Simulation summary

When V_O defect in the interface region of a-HfO2 on a-InGa3Zn2O8 (0.2 Å from interface 1 in a-HfO2, coordinated by 2 Hf and 1 In, E_F at the a-InGa3Zn2O8 VBM, chemical potential referenced to O2 molecules) is calculated with HSE (remark: one site in one model; not checked against measurements), the formation energy (charge 0) is 4.01 eV. When CH3CH2O adsorbed on Ni(111) is calculated with rev-vdW-DF2 (remark: this method missed its lab check), the formation energy (against CH4(g), H2O(g) and H2(g)) is 0.92 eV. We ran HSE on N on O's site in amorphous InGaZnO4 of low density (5.24 g/cm³) (at an O site originally bonded to Ga at 1.87 Å, In at 2.11 Å, In at 2.15 Å, Fermi level at the conduction band minimum, against ½N2 and ½O2) (remark: a learned potential made the glass; not checked against measurements, and a related check on crystals missed; a single hole may be bound too weakly; one site in one model) and found that its formation energy (charge 0) is 4.64 eV. When a neutral Ti vacancy in TiN (titanium nitride) (No. 225) (Δμ_i ≤ 0 and vacancy E_f ≥ 0 as the only bounds on the rich limits, no limits from other compounds) is calculated with optB86b-vdW on r2SCAN geometries (remark: not checked against measurements), the formation energy (Ti-rich) is 2.52 eV and the formation energy (N-rich) is 0.00 eV. When interstitial O in amorphous In-Zn oxide (In:Zn = 1:2) (at a site where it rests at charge 0 as a peroxide ion, with O bonded to Zn at 2.00 Å, Zn at 2.07 Å, In at 2.24 Å, and O bonded to In at 2.19 Å, In at 2.51 Å, Fermi level at the conduction band minimum, against ½O2) is calculated with HISS (remark: a learned potential made the glass; not checked against measurements, and a related check on crystals missed; one site in one model), the formation energy (charge 0) is 0.48 eV and the formation energy (charge -2) is -1.95 eV. When SiH2/C54-TiSi2(131) (Si/Ti-terminated, axis convention a < b < c) is calculated with RPBE//rev-vdW-DF2 (remark: the same calculation in rev-vdW-DF2 missed its lab check), the formation energy (against SiH4(g) and H2(g)) is -0.84 eV. We ran optB88-vdW//rev-vdW-DF2 on atomic aluminum adsorbed on cobalt (0001) (remark: the same calculation in rev-vdW-DF2 missed its lab check) and found that its formation energy (against Al(s)) is -0.41 eV. When Ir(Me-amd) adsorbed on Ir(111) (Me-amd: N,N'-dimethylacetamidinate) is calculated with RPBE//rev-vdW-DF2 (remark: the same calculation in rev-vdW-DF2 missed its lab check), the formation energy (against Ir(s), CH4(g), NH3(g) and H2(g)) is 5.80 eV. When interstitial H near the interface of pseudomorphic Si0.5Ge0.5 on Si(001) (1.4 Å into the Si0.5Ge0.5 from interface 1, bonded to 1 Ge + 1 Si at charge +1, bonded to 1 Si at charge -1, Fermi level at the VBM of Si0.5Ge0.5, against H2 molecules) is calculated with r²SCAN (remark: one site in one model; not checked against measurements), the formation energy (charge 0) is 1.72 eV and the formation energy (charge -1) is 1.56 eV. We ran r²SCAN on a doubly H-occupied O vacancy in amorphous gallium zinc oxide (Ga/Zn = 1/2) (site-averaged, E_F at the CBM, relative to ½O2 and ½H2) (remark: a learned potential made the glass; not checked against measurements) and found that its formation energy (charge +2) is 3.31 eV and its formation energy (charge 0) is 3.70 eV. When RuCl2 adsorption on Ru/Si-terminated CsCl-type RuSi(110) is calculated with r2SCAN+rVV10//rev-vdW-DF2 (remark: the same calculation in rev-vdW-DF2 missed its lab check), the formation energy (against Ru(s), HCl(g) and H2(g)) is -1.29 eV. When CN adsorbed on Al/Ni-terminated NiAl(110) precovered with 10.7 O per nm² (0.94 nm² cell) is calculated with rev-vdW-DF2 (remark: this method missed its lab check on clean surfaces; the surface itself rearranges), the formation energy (against CH4(g), NH3(g) and H2(g)) is 2.55 eV and the change in adsorption energy from the clean surface (positive if weaker) is 0.27 eV. We ran HSE on a Ge vacancy near the interface of SiO2 on relaxed Si0.75Ge0.25(001) (7.9 Å into the Si0.75Ge0.25 from interface 1, at a site bonded to 1 Ge + 3 Si, Fermi level at the VBM of Si0.75Ge0.25, against Ge) (remark: one site in one model; not converged with the cell's size; not checked against measurements) and found that its formation energy (charge -2) is 5.16 eV. When WHCp adsorbed on W(110) is calculated with RPBE//rev-vdW-DF2 (remark: the same calculation in rev-vdW-DF2 missed its lab check), the formation energy (against W(s), CH4(g) and H2(g)) is 5.27 eV. We ran DD-PBE0 on Cl_i defect in amorphous In-Zn oxide, cation ratio In:Zn = 1:1 (at a site where it relaxes in charge state -1 to a chloride ion with Cl–Zn bond lengths of 2.33, 2.61 and 2.72 Å, Fermi level at the CBM, relative to ½Cl2) (remark: a learned potential made the glass; not checked against measurements; one site in one model) and found that its formation energy (charge -1) is -0.62 eV. When AlHCp adsorbed on Al-terminated Al3Ti(110) is calculated with rev-vdW-DF2 (remark: this method missed its lab check), the formation energy (against Al(s), CH4(g) and H2(g)) is 4.61 eV. When MoCp(CO) adsorbed on Mo(110) is calculated with RPBE//rev-vdW-DF2 (remark: the same calculation in rev-vdW-DF2 missed its lab check; close to its periodic image, so may depend on the cell's size), the formation energy (against Mo(s), CH4(g), H2O(g) and H2(g)) is 7.32 eV. When N-doped amorphous In-Ga-O (one N_O, In:Ga = 2:1) (site: O, original coordination: 2 Ga (1.85, 1.87 Å) + 1 In (2.30 Å), Fermi level: CBM, reference states: ½N2 and ½O2) is calculated with HISS (remark: a learned potential made the glass; not checked against measurements, and a related check on crystals missed; one site in one model; may include the glass's own relaxation), the formation energy (charge +1) is 5.89 eV and the formation energy (charge -1) is 3.95 eV. We ran optB88-vdW//rev-vdW-DF2 on Pt(CH3)(CO) adsorbed on Si-terminated PtSi(011) (axes b < a < c) (remark: the same calculation in rev-vdW-DF2 missed its lab check; a pose with a barely broken bond is lower; some starts fell apart, so it may be short-lived) and found that its formation energy (against Pt(s), CH4(g), H2O(g) and H2(g)) is 1.76 eV. We ran HISS on O_i near the a-Al2O3/a-InGaZnO4 interface (5.3 Å into the amorphous InGaZnO4 from interface 2, bonded to 1 Ga + 1 O + 1 Zn at charge +2, bonded to 1 Ga + 2 In at charge -2, Fermi level at the VBM of amorphous InGaZnO4, against O2 molecules) (remark: one site in one model; not converged with the cell's size; its depth differs with its charge; not checked against measurements) and found that its formation energy (charge -2) is 5.89 eV. When RuOCp adsorbed on Ru(0001) is calculated with RPBE//rev-vdW-DF2 (remark: the same calculation in rev-vdW-DF2 missed its lab check), the formation energy (against Ru(s), CH4(g), H2O(g) and H2(g)) is 6.63 eV. We ran PBEsol on r2SCAN geometries on a neutral Ta vacancy in TaN (tantalum nitride) (No. 187) (Δμ_i ≤ 0 and vacancy E_f ≥ 0 as the only bounds on the rich limits, no limits from other compounds) (remark: not checked against measurements) and found that its formation energy (Ta-rich) is 3.68 eV and its formation energy (N-rich) is 1.01 eV. When SiHI adsorbed on δ-Ni2Si(100) (b < a < c setting) with Ni termination is calculated with rev-vdW-DF2 (remark: this method missed its lab check), the formation energy (against SiH4(g), HI(g) and H2(g)) is -2.52 eV. When Mo(cyclo[CCHCHCHCH]) adsorbed on Si-terminated Mo3Si(110) is calculated with rev-vdW-DF2 (remark: this method missed its lab check), the formation energy (against Mo(s), CH4(g) and H2(g)) is 4.87 eV.